Computed values

* ZB InP, substitutional Ta on the In site, charge-state-specific ground-state geometry: r2SCAN meta-GGA triply degenerate eigenvalue of the elastic dipole tensor (q = +2, E_F = E_v, > 0 for dilatation of the crystal) 0.3 eV